Simulation summary

We ran PBE on the (010) surface of M'-YTaO4 [#13] (16.3 Å thick film) (remark: doubtful: it includes the strain energy of another functional's geometry) and found that its surface formation energy is 0.6 J/m2.
We ran PET-MAD-S 1.6 (machine-learned potential) on the (100) surface of intermetallic Ta2Ga3 [#83] (9.5 Å thick film) and found that its surface formation energy is 2.0 J/m2.
When the (110) surface of indium phosphide (InP) (6.3 Å thick film) is calculated with SevenNet-l3i5 (machine-learned potential), the surface formation energy is 0.6 J/m2. When it is measured, the surface energy is 0.86 J/m² (single crystal, (110) face, indentation bend fracture).
We ran PET-MAD-S 1.6+D3(BJ) (machine-learned potential) on the (001) surface of SrI2 [Pnma] (8.5 Å film) and found that its surface formation energy is 0.5 J/m2.
We ran PET-OMat-S (machine-learned potential) on the (10-10) surface of Hf3CN2 [#164] (8.4 Å thick film) and found that its surface formation energy is 2.5 J/m2.
When the (11-20) surface of ferroelectric LiTaO3 [#161] (7.7 Å thick film) is calculated with SevenNet-0+D3(BJ) (machine-learned potential), the surface formation energy is 1.6 J/m2.
When the (11-20) surface of ordered ZnSe0.5Te0.5 [#160] (4.1 Å thick film) is calculated with PET-OMat-S+D3(BJ) (machine-learned potential), the surface formation energy is 0.4 J/m2.
We ran r2SCAN+rVV10 on the (100) surface of Ga2S2Te [#109] (10.8 Å thick film) (remark: doubtful: the cell's symmetry or starting geometry may have kept it from a lower structure) and found that its surface formation energy is 1.0 J/m2.